Calculated properties

compound, symmetry, case, theory, remark, result, observed
Au₆CeSi₂, P4/mmm, -, r2SCAN, -, formation energy -0.35 eV/atom, -
CsKI2O6, Pm, +0.75% biaxial strain in the (001) plane, r2SCAN, -, volume 19.3 Å³/atom, -
O₆ReSrTe, P312, -, MS-PBEl, -, density of states within about 0.2 eV of the Fermi level 0.437 states/eV per atom; spin polarisation near the Fermi level 99.95 %; largest spin moment on one atom 0.935 μB, -
carbon ditelluride, Pa3̄, -, rev-vdW-DF2, doubtful: two programs disagree under rev-vdW-DF2, hole mass (harmonic mean over directions) 0.619 m_e, -
Mo₃NbSe₈, P6̄m2, -, HSE06+D3(BJ), -, calculated band gap 0.00 eV, -
Mg₂MoO₅, Cmcm, external pressure of 5 GPa, GLLB-SC, -, hole mass (harmonic mean over directions) 1.792 m_e, -
Au₂GaMg₂, Immm, +2% (010) biaxial strain, BLYP, doubtful: it relaxed to a cell whose proportions differ from the given one's by over 8%, "density of states within about 0.2 eV of the Fermi level 0.302 states/eV per atom; energy relative to the unstrained cell 0.764 meV/atom; mean in-plane stress, positive in tension 0.640 GPa", -
ordered In₀.₅Al₀.₅P₀.₇₅Sb₀.₂₅, Cm, using the Ga₂Al₂P₃Sb cell parameters, r2SCAN, -, calculated smallest direct gap 0.846 eV, -
BiS₄Tl₂Y, Imma, -, HSE06, doubtful: it includes the strain energy of another functional's geometry, energy relative to the P2/m order with 46% unlike pairs 156.1 meV/atom, -
Al2SeS, Cm, -, PET-OMat-S+D3(BJ) (machine-learned potential), -, formation energy -0.73 eV/atom, -
GaAl3N3Sb, Cm, -, MACE-MPA-0 (machine-learned potential), doubtful: it relaxed to a cell whose proportions differ from the given one's by over 8%, volume 16.6 Å³/atom, -
SbScSeTe₂, R3m, -, r2SCAN+D3(BJ), doubtful: two programs disagree under rVV10, lattice constant c 59.59 Å, -
xenon, P6₃/mmc, -, DD-PBE0, -, calculated smallest direct gap 10.12 eV, "Xe (solid, Fm-3m): band gap 9.27 eV"
AgCNS, C2/c, -, PBEsol, doubtful: it relaxed to a cell whose proportions differ from the given one's by over 8%, electron effective mass 0.57 m_e, -
cinnabar-type mercury monoxide, -, "under biaxial strain of +1.5% in the (101̄0) plane, other dimensions fixed", vdW-DF-C09, -, electron effective mass 1.75 m_e, -
ordered ZnPbS₀.₅Se₁.₅, P3m1, -, r2SCAN, -, formation energy -0.63 eV/atom, -
TaSn3S7Te, P3m1, -, r2SCAN+D3(BJ), -, density 5.450 g/cm³; mean distance to the nearest neighbour 2.617 Å; lattice constant a 3.503 Å; lattice constant c 25.50 Å; mean distance from the Sn site to its 6 nearest neighbours 2.691 Å, -
aluminium monoselenide, P6₃mc, using the GaSe cell parameters, rVV10, -, elastic constant C33 46.50 GPa; elastic constant C44 10.64 GPa; Poisson's ratio (Hill average) 0.264, -
ordered Ba₁.₅Sr₀.₅Ti₂O₅, I4/mmm, -, r2SCAN+SOC, -, calculated band gap 0.00 eV, -
chalcopyrite lithium aluminum ditelluride, -, -, PBEsol, without LO-TO splitting, highest zone-center phonon 336 cm-1, -
CuMg₄PdPt₂, R3̄m, -, PBEsol, -, bulk modulus 110 GPa, -
BeCd₂Mg₃Se₆, P3m1, -, PBEsol, -, electron effective mass 0.15 m_e, -
AgCu₂GaTe₄, I4̄2m, "under biaxial strain of +2% in the (001) plane, other dimensions fixed", r2SCAN, -, "density of states within about 0.2 eV of the Fermi level 0.634 states/eV per atom; energy relative to the unstrained cell 7.309 meV/atom; mean in-plane stress, positive in tension 1.995 GPa", -
LaYAl2O6, R32, -, HSE06@PBE, -, calculated band gap 6.59 eV, -